* orthorhombic In2GaAs3(100) slab in Cmc2_1, orthorhombic, 12.3-Å-thick slab: rev-vdW-DF2 computed smallest direct gap 0.702 eV
* orthorhombic NbSiC2 in Pmn2_1, orthorhombic, neutral missing Nb atom, pure-element reservoirs, 32-atom supercell: r2SCAN+rVV10 (remark: doubtful: it includes the strain energy of another functional's geometry) formation energy 2.67 eV
* monoclinic CdHg6SeTe2S4 in Cm, monoclinic: CAM-B3LYP volume 29.1 Å³/atom
* VPd3 in Pm-3m, In substituting for V, 1 in 8: HISS (remark: doubtful: the cells may be in different spin or electronic states, so their differences needn't come from the stated change) density of states within about 0.4 eV of the Fermi level 0.554 states/eV per atom, spin polarisation near the Fermi level 11.37 %, net spin moment of the cell 17.27 μB
* InAl5N5As in P3m1, Si substituting for N (site 1 of 5), 1 in 15: PBEsol substitution energy 4.07 eV
* zinc metagermanate ilmenite, Ag dopant on a Ge site, 1 in every 8 substituted: r2SCAN net spin moment of the cell 1 μB, largest spin moment on one atom 0.384 μB
* tetragonal InGaAl2P4 in P-4m2, tetragonal, neutral missing In atom, pure-element reservoirs, 32-atom supercell: r2SCAN+D4 formation energy 4.68 eV
* Zr2Ti2VN5 in I4mm, (110) surface, 6.5 Å film: PBEsol density of states within about 0.2 eV of the Fermi level 0.450 states/eV per atom
* hexagonal Mg3YZn3(0001) slab in P6_3/m, hexagonal, 9.1-Å-thick slab: N12-SX work function 3.55 eV
* Fe13In2Ga in Amm2: PET-OMat-S (machine-learned potential) shear modulus (Hill average) 49.16 GPa, Young's modulus (Hill average) 130.4 GPa, highest zone-centre vibration of the computed cell 306.2 cm⁻¹, energy of mixing from Fe13Ga3 and Fe13In3 in the Amm2 structure 14.08 meV/atom, Poisson's ratio (Hill average) 0.326, longitudinal speed of sound in a polycrystal 4.815 km/s
* tetragonal Ta8Ir(110) slab in I4/mmm, tetragonal, 6.8-Å-thick slab: r2SCAN mean distance to the nearest neighbour 2.780 Å, distance between the film's outermost nuclei 4.492 Å, shortest distance between two atoms 2.753 Å
* RhSn4 in Ccce: PET-OMAD-S (machine-learned potential) formation energy -0.32 eV/atom
* tetragonal ScZrTaO6 in P4_2nm, tetragonal, neutral missing Ta atom, supercell size: 36 atoms: r2SCAN+rVV10 computed widest gap near the Fermi level 2.418 eV, computed gap between filled and empty levels 0.776 eV
* NiGa5 in I4/mcm, Mn substituting for Ni, 1 in 4: LDA (remark: doubtful) density of states within about 0.4 eV of the Fermi level 0.397 states/eV per atom
* monoclinic Be2Cl3I in Cm, monoclinic, neutral antisite I on the Cl sublattice (site 2 of 3), supercell size: 36 atoms: r2SCAN+D3(BJ) computed widest gap near the Fermi level 5.441 eV, computed gap between filled and empty levels 5.441 eV
* hexagonal Sb2Te, In dopant on a Sb site (site 2 of 3), 1 in every 24 substituted: rVV10 density of states within about 0.4 eV of the Fermi level 0.219 states/eV per atom